Relaxed structures from a DFT study of these cases:
- the etch step (*Si)2(*SiF)SnF + F2(g) → (*Si)2SnF2 + *SiF2 (F2 breaking the Sn-Si dimer bond; Sn in place of the reacting Si atom) on Si(100)-(2×1), with one F on each dimer atom
- the etch step F2(g) → 2 F (together on the site's own Sn), with the surface's Si-Sn parted, and Si-F formed, and Sn-F parted (the first reaction of F2 near the Sn-Si dimer bond of (*Si)2(*SiF)SnF; Sn in place of the reacting Si atom) on Si(100)-(2×1), with one F on each dimer atom

They can include metastable forms, forms that only their symmetry keeps from distorting, and reference structures, such as a clean host or a free molecule. Many lattices were held, and may come from another functional. Learned potentials proposed many of the starting structures, and made any amorphous part.

A slab (10 F, 16 H, 55 Si and 1 Sn atoms), relaxed in r2SCAN+rVV10 with the first 32 atoms held:
82
Lattice="10.8715 0 0 0 10.8715 0 0 0 25" pbc="T T F"
H 0.806 0.806 6.004
H 6.24 0.804 6
H 1.912 1.912 6.004
H 7.35 1.914 6
H 3.523 3.523 6.004
H 8.957 3.522 6
H 4.63 4.63 6.004
H 10.068 4.632 6
H 0.804 6.24 6
H 6.241 6.241 6.004
H 1.914 7.35 6
H 7.348 7.348 6.004
H 3.522 8.957 6
H 8.959 8.959 6.004
H 4.632 10.068 6
H 10.066 10.066 6.004
Si 0 0 6.927
Si 5.436 0 6.927
Si 2.718 2.718 6.927
Si 8.154 2.718 6.927
Si 0 5.436 6.927
Si 5.436 5.436 6.927
Si 2.718 8.154 6.927
Si 8.154 8.154 6.927
Si 4.077 1.359 8.286
Si 9.513 1.359 8.286
Si 1.359 4.077 8.286
Si 6.795 4.077 8.286
Si 4.077 6.795 8.286
Si 9.513 6.795 8.286
Si 1.359 9.513 8.286
Si 6.795 9.513 8.286
Si 8.129 0.023 9.641
Si 5.449 2.704 9.65
Si 10.859 2.735 9.643
Si 8.172 5.416 9.635
Si 2.7 5.45 9.644
Si 0.022 8.13 9.643
Si 5.42 8.168 9.642
Si 2.735 10.86 9.636
Si 1.37 1.364 10.94
Si 6.797 6.785 10.932
Si 9.509 9.511 10.919
Si 4.068 4.078 10.951
Si 4.079 9.523 11.046
Si 6.793 1.365 11.07
Si 9.509 4.075 11.052
Si 1.361 6.784 11.069
Si 10.863 0.002 12.242
Si 2.713 2.722 12.295
Si 5.435 5.438 12.272
Si 8.154 8.155 12.251
Si 2.717 8.176 12.428
Si 5.43 0.001 12.455
Si 8.162 2.723 12.456
Si 10.852 5.429 12.453
Si 9.558 1.287 13.722
Si 1.312 3.961 13.734
Si 6.752 4.129 13.735
Si 4.194 6.851 13.687
Si 9.453 6.852 13.721
Si 6.87 9.48 13.715
Si 1.291 9.564 13.695
Si 4.024 1.398 13.752
Si 2.212 0.458 14.934
Si 7.652 5.949 14.932
Si 5.978 7.696 14.925
Si 10.371 8.655 14.922
Si 8.661 10.368 14.925
Si 0.474 2.153 14.955
Si 5.084 3.078 15.015
Sn 3.229 4.96 15.115
F 5.615 2.559 16.432
F 8.036 5.562 16.439
F 5.569 8.066 16.429
F 10.765 8.271 16.425
F 2.6 10.819 16.403
F 8.268 10.757 16.429
F 0.087 2.547 16.459
F 2.678 5.695 16.832
F 2.739 3.518 17.672
F 2.843 2.109 17.802

A slab (10 F, 16 H, 55 Si and 1 Sn atoms), relaxed in r2SCAN+rVV10 with the first 32 atoms held:
82
Lattice="10.8715 0 0 0 10.8715 0 0 0 25" pbc="T T F"
H 0.806 0.806 6.004
H 6.24 0.804 6
H 1.912 1.912 6.004
H 7.35 1.914 6
H 3.523 3.523 6.004
H 8.957 3.522 6
H 4.63 4.63 6.004
H 10.068 4.632 6
H 0.804 6.24 6
H 6.241 6.241 6.004
H 1.914 7.35 6
H 7.348 7.348 6.004
H 3.522 8.957 6
H 8.959 8.959 6.004
H 4.632 10.068 6
H 10.066 10.066 6.004
Si 0 0 6.927
Si 5.436 0 6.927
Si 2.718 2.718 6.927
Si 8.154 2.718 6.927
Si 0 5.436 6.927
Si 5.436 5.436 6.927
Si 2.718 8.154 6.927
Si 8.154 8.154 6.927
Si 4.077 1.359 8.286
Si 9.513 1.359 8.286
Si 1.359 4.077 8.286
Si 6.795 4.077 8.286
Si 4.077 6.795 8.286
Si 9.513 6.795 8.286
Si 1.359 9.513 8.286
Si 6.795 9.513 8.286
Si 8.129 0.022 9.64
Si 10.86 2.735 9.643
Si 2.702 5.449 9.644
Si 8.173 5.416 9.636
Si 0.022 8.128 9.642
Si 5.421 8.167 9.642
Si 2.736 10.859 9.636
Si 5.449 2.703 9.65
Si 1.37 1.363 10.939
Si 6.798 6.784 10.932
Si 9.508 9.509 10.916
Si 4.069 4.077 10.952
Si 4.081 9.523 11.046
Si 6.792 1.363 11.07
Si 9.509 4.073 11.052
Si 1.362 6.782 11.068
Si 10.862 10.87 12.237
Si 2.715 2.72 12.297
Si 5.436 5.436 12.274
Si 8.155 8.153 12.251
Si 2.719 8.173 12.425
Si 8.162 2.721 12.456
Si 10.853 5.427 12.452
Si 5.432 10.87 12.456
Si 9.559 1.283 13.717
Si 1.312 3.959 13.736
Si 6.754 4.126 13.737
Si 4.195 6.85 13.688
Si 9.454 6.849 13.719
Si 6.872 9.477 13.717
Si 1.291 9.561 13.688
Si 4.025 1.394 13.755
Si 2.21 0.451 14.93
Si 7.656 5.945 14.932
Si 5.981 7.692 14.927
Si 10.376 8.649 14.918
Si 8.667 10.363 14.923
Si 0.473 2.148 14.952
Si 5.084 3.077 15.017
Sn 3.232 4.958 15.115
F 5.61 2.563 16.438
F 8.045 5.559 16.438
F 5.572 8.059 16.432
F 10.774 8.264 16.42
F 2.595 10.794 16.395
F 8.282 10.753 16.429
F 0.074 2.54 16.454
F 2.703 5.698 16.836
F 2.716 3.5 17.619
F 2.799 2.082 17.65

A slab (10 F, 16 H, 55 Si and 1 Sn atoms), relaxed in r2SCAN+rVV10 with the first 32 atoms held:
82
Lattice="10.8715 0 0 0 10.8715 0 0 0 25" pbc="T T F"
H 0.806 0.806 6.004
H 6.24 0.804 6
H 1.912 1.912 6.004
H 7.35 1.914 6
H 3.523 3.523 6.004
H 8.957 3.522 6
H 4.63 4.63 6.004
H 10.068 4.632 6
H 0.804 6.24 6
H 6.241 6.241 6.004
H 1.914 7.35 6
H 7.348 7.348 6.004
H 3.522 8.957 6
H 8.959 8.959 6.004
H 4.632 10.068 6
H 10.066 10.066 6.004
Si 0 0 6.927
Si 5.436 0 6.927
Si 2.718 2.718 6.927
Si 8.154 2.718 6.927
Si 0 5.436 6.927
Si 5.436 5.436 6.927
Si 2.718 8.154 6.927
Si 8.154 8.154 6.927
Si 4.077 1.359 8.286
Si 9.513 1.359 8.286
Si 1.359 4.077 8.286
Si 6.795 4.077 8.286
Si 4.077 6.795 8.286
Si 9.513 6.795 8.286
Si 1.359 9.513 8.286
Si 6.795 9.513 8.286
Si 8.129 0.023 9.64
Si 10.859 2.735 9.643
Si 8.172 5.416 9.635
Si 2.7 5.45 9.644
Si 0.022 8.129 9.642
Si 5.42 8.168 9.641
Si 2.735 10.86 9.636
Si 5.448 2.704 9.65
Si 1.37 1.365 10.941
Si 6.797 6.785 10.931
Si 9.509 9.511 10.918
Si 4.068 4.078 10.952
Si 4.078 9.524 11.046
Si 6.793 1.365 11.07
Si 9.509 4.075 11.052
Si 1.361 6.784 11.07
Si 10.862 0.002 12.241
Si 8.154 8.155 12.249
Si 2.712 2.724 12.297
Si 5.435 5.438 12.271
Si 2.717 8.176 12.427
Si 5.43 0.001 12.454
Si 8.162 2.723 12.456
Si 10.852 5.429 12.453
Si 9.559 1.287 13.721
Si 1.311 3.962 13.737
Si 6.752 4.129 13.734
Si 4.194 6.851 13.686
Si 9.452 6.852 13.72
Si 6.87 9.481 13.714
Si 1.29 9.563 13.694
Si 4.023 1.398 13.752
Si 2.212 0.455 14.933
Si 7.651 5.949 14.931
Si 5.977 7.698 14.924
Si 10.37 8.654 14.92
Si 8.66 10.368 14.924
Si 0.474 2.153 14.956
Si 5.082 3.079 15.015
Sn 3.23 4.963 15.117
F 5.613 2.558 16.431
F 8.035 5.562 16.438
F 5.57 8.069 16.428
F 10.761 8.27 16.424
F 2.605 10.808 16.399
F 8.266 10.757 16.428
F 0.08 2.547 16.457
F 2.693 5.714 16.831
F 2.714 3.527 17.646
F 2.798 2.112 17.733

A slab (10 F, 16 H, 55 Si and 1 Sn atoms), relaxed in r2SCAN+rVV10 with the first 32 atoms held:
82
Lattice="10.8715 0 0 0 10.8715 0 0 0 25" pbc="T T F"
H 0.806 0.806 6.004
H 6.24 0.804 6
H 1.912 1.912 6.004
H 7.35 1.914 6
H 3.523 3.523 6.004
H 8.957 3.522 6
H 4.63 4.63 6.004
H 10.068 4.632 6
H 0.804 6.24 6
H 6.241 6.241 6.004
H 1.914 7.35 6
H 7.348 7.348 6.004
H 3.522 8.957 6
H 8.959 8.959 6.004
H 4.632 10.068 6
H 10.066 10.066 6.004
Si 0 0 6.927
Si 5.436 0 6.927
Si 2.718 2.718 6.927
Si 8.154 2.718 6.927
Si 0 5.436 6.927
Si 5.436 5.436 6.927
Si 2.718 8.154 6.927
Si 8.154 8.154 6.927
Si 4.077 1.359 8.286
Si 9.513 1.359 8.286
Si 1.359 4.077 8.286
Si 6.795 4.077 8.286
Si 4.077 6.795 8.286
Si 9.513 6.795 8.286
Si 1.359 9.513 8.286
Si 6.795 9.513 8.286
Si 2.727 0.006 9.626
Si 8.128 0.022 9.64
Si 5.444 2.706 9.646
Si 10.864 2.738 9.645
Si 2.7 5.448 9.644
Si 0.026 8.12 9.639
Si 5.424 8.164 9.635
Si 8.17 5.417 9.658
Si 1.367 1.368 10.949
Si 9.508 9.497 10.902
Si 4.046 4.057 10.954
Si 6.765 6.777 10.962
Si 4.097 9.552 11.002
Si 6.791 1.377 11.062
Si 9.545 4.089 11.073
Si 1.374 6.786 11.072
Si 8.168 8.136 12.245
Si 10.854 10.86 12.224
Si 2.72 2.703 12.328
Si 5.367 5.418 12.308
Si 8.163 2.739 12.435
Si 2.717 8.244 12.368
Si 5.437 10.87 12.439
Si 0.036 5.43 12.506
Si 4.213 6.986 13.649
Si 9.528 1.269 13.675
Si 6.775 4.165 13.721
Si 9.483 6.863 13.731
Si 6.9 9.489 13.683
Si 1.313 9.602 13.688
Si 4.033 1.359 13.769
Si 1.345 3.918 13.804
F 3.203 6.377 14.807
Si 0.406 2.102 14.945
Si 7.68 5.972 14.939
Si 6.025 7.737 14.926
Si 10.404 8.674 14.909
Si 8.676 10.366 14.913
Si 2.198 0.478 14.999
Si 5.278 2.934 15.018
Sn 3.088 4.156 15.748
F 6.018 2.236 16.254
F 10.712 2.539 16.377
F 8.037 5.562 16.445
F 5.58 8.12 16.414
F 10.795 8.288 16.412
F 2.562 10.688 16.403
F 8.277 10.746 16.415
F 2.556 2.434 16.61
F 2.857 5.267 17.285

A slab (10 F, 16 H, 55 Si and 1 Sn atoms), relaxed in r2SCAN+rVV10 with the first 32 atoms held:
82
Lattice="10.8715 0 0 0 10.8715 0 0 0 25" pbc="T T F"
H 0.806 0.806 6.004
H 6.24 0.804 6
H 1.912 1.912 6.004
H 7.35 1.914 6
H 3.523 3.523 6.004
H 8.957 3.522 6
H 4.63 4.63 6.004
H 10.068 4.632 6
H 0.804 6.24 6
H 6.241 6.241 6.004
H 1.914 7.35 6
H 7.348 7.348 6.004
H 3.522 8.957 6
H 8.959 8.959 6.004
H 4.632 10.068 6
H 10.066 10.066 6.004
Si 0 0 6.927
Si 5.436 0 6.927
Si 2.718 2.718 6.927
Si 8.154 2.718 6.927
Si 0 5.436 6.927
Si 5.436 5.436 6.927
Si 2.718 8.154 6.927
Si 8.154 8.154 6.927
Si 4.077 1.359 8.286
Si 9.513 1.359 8.286
Si 1.359 4.077 8.286
Si 6.795 4.077 8.286
Si 4.077 6.795 8.286
Si 9.513 6.795 8.286
Si 1.359 9.513 8.286
Si 6.795 9.513 8.286
Si 8.137 0.017 9.641
Si 5.454 2.696 9.633
Si 10.867 2.729 9.642
Si 8.158 5.427 9.635
Si 2.698 5.455 9.641
Si 0.024 8.129 9.641
Si 5.415 8.165 9.643
Si 2.73 0 9.654
Si 4.086 4.078 10.921
Si 9.525 9.514 10.925
Si 1.369 1.387 10.983
Si 9.504 4.069 11.022
Si 6.774 6.778 10.951
Si 4.057 9.498 11.049
Si 6.788 1.359 11.056
Si 1.374 6.8 11.07
Si 8.143 8.166 12.244
Si 2.748 2.787 12.318
Si 5.419 5.4 12.286
Si 0.03 10.84 12.276
Si 8.173 2.711 12.426
Si 10.833 5.441 12.41
Si 5.412 10.861 12.422
Si 2.744 8.139 12.475
Si 9.539 1.259 13.694
Si 3.991 1.367 13.719
Si 1.239 3.956 13.708
Si 6.783 4.12 13.705
Si 4.152 6.715 13.723
Si 9.449 6.855 13.699
Si 6.865 9.51 13.708
Si 1.31 9.512 13.77
Si 5.97 7.675 14.789
Si 0.433 2.126 14.926
Si 7.655 5.955 14.9
Si 10.339 8.643 14.934
Si 8.655 10.361 14.926
Si 2.188 0.459 14.954
Si 5.399 2.734 14.986
F 1.856 4.863 14.956
F 2.318 8.041 15.778
F 6.322 1.814 15.909
F 4.514 3.62 15.997
Sn 3.283 6.362 16.305
F 5.46 7.964 16.329
F 0.067 2.582 16.423
F 7.997 5.6 16.43
F 2.608 0.159 16.472
F 10.558 8.236 16.47
F 8.317 10.715 16.453
